Formula	Case	Theory	Remark	Result
hydroxylated (0001) surface of wurtzite ZnO with 5.6 bridging OH groups per nm²	surface O atom (bonded to H and Zn; accepting 2 H bonds from O; 0.6 Å above the adsorbate-free surface's top heavy atom) beside intact adsorbed H2O, adsorbate coverage of 0.92 per nm²	HSE06 ΔSCF on r²SCAN+rVV10 geometries	the slab has an unscreened polarization field; the slab's own field lowers the top's lines by roughly 0.2 eV against the substrate's; a bond of the surface opens	O 1s binding energy (referenced to the vacuum level of the adsorbate-free surface, calibrated to one measured line) 534.15 eV; O 1s chemical shift referenced to the substrate's own O 1s line 1.03 eV
bare, unpassivated (0001) surface of the α polymorph of Al₂O₃	O atom (bonded to C; one of 3 alike) of intact adsorbed dicobalt hexacarbonyl tert-butylacetylene, adsorbate coverage of 0.73 per nm²	PBEsol ΔSCF on r²SCAN+rVV10 geometries	its lab check passed, but had no case like this; a bond of the surface opens; less sure, as electrons probably drifted into a level that the hole pulls down	O 1s binding energy (referenced to the vacuum level of the adsorbate-free surface, calibrated to one measured line) 539.38 eV; O 1s chemical shift referenced to the substrate's own O 1s line 3.92 eV
hydroxylated α-cristobalite SiO₂(101) (single silanols, 4.9 OH/nm²)	surface O atom (bonded to Si, and to Mn of the adsorbate; accepting an H bond from O; 0.4 Å below the adsorbate-free surface's top heavy atom) beside the adsorbed product of the step O-H* + Mn(EtCp)2 → O-Mn(EtCp)* + EtCpH, adsorbate coverage of 0.61 per nm²	r²SCAN ΔSCF on r²SCAN+rVV10 geometries	its lab check passed, but had no case like this; the product may have lower forms	O 1s binding energy (referenced to the vacuum level of the adsorbate-free surface, calibrated to one measured line) 536.19 eV; O 1s chemical shift referenced to the substrate's own O 1s line -1.79 eV; initial-state contribution to the O 1s core-level shift relative to the substrate peak -1.12 eV; relaxation contribution to the O 1s chemical shift with respect to the substrate peak -0.67 eV
(1̄11)-oriented monoclinic ZrO₂ after surface hydroxylation (4.5 × 10¹⁴ OH/cm² in bridging sites)	O atom (in C12H10Co2O6; bonded to C, and to Zr of the surface) of reacted dicobalt hexacarbonyl tert-butylacetylene (rearranged), adsorbate coverage of 0.75 per nm²	r²SCAN ΔSCF on r²SCAN+rVV10 geometries	its lab check passed, but had no case like this; other products may be lower	O 1s binding energy (referenced to the vacuum level of the adsorbate-free surface, calibrated to one measured line) 536.35 eV; O 1s chemical shift referenced to the substrate's own O 1s line 1.69 eV; initial-state contribution to the O 1s core-level shift relative to the substrate peak 1.31 eV; relaxation contribution to the O 1s chemical shift with respect to the substrate peak 0.38 eV
pristine (001) facet of m-HfO₂	O atom (bonded to Ru, and to 2 Hf of the surface; one of 2 alike) of intact adsorbed RuO4, adsorbate coverage of 0.95 per nm²	HSE06 ΔSCF on r²SCAN+rVV10 geometries	its lab check passed, but had no case like this; the surface is metastable, as it has a lower form; a bond of the surface opens	O 1s binding energy (referenced to the vacuum level of the adsorbate-free surface, calibrated to one measured line) 536.61 eV; O 1s chemical shift referenced to the substrate's own O 1s line 0.56 eV
Si(100)(2×1) with 0.5 ML OH and 0.5 ML H paired on each dimer, with OH confined to one side of the row	surface O atom (bonded to H and Si, and to Si of the adsorbate; donating an H bond to O; level with the adsorbate-free surface's top heavy atom) beside intact adsorbed SiF2, adsorbate coverage of 0.85 per nm²	r²SCAN ΔSCF on r²SCAN+rVV10 geometries	its lab check passed, but had no case like this; the surface is metastable, as it has a lower form; at best metastable, as a reacted form is lower	O 1s binding energy (referenced to the vacuum level of the adsorbate-free surface, calibrated to one measured line) 537.70 eV
bare (111) surface of cubic bixbyite Y₂O₃	O atom (in C2H5O; bonded to C, and to 2 Y of the surface) of reacted EtOH (split into C2H5O (on Y) and H (on O)), adsorbate coverage of 0.52 per nm²	HSE06 ΔSCF on r²SCAN+rVV10 geometries	its lab check passed, but had no case like this; other products may be lower	O 1s binding energy (referenced to the vacuum level of the adsorbate-free surface, calibrated to one measured line) 535.41 eV; O 1s chemical shift referenced to the substrate's own O 1s line 1.66 eV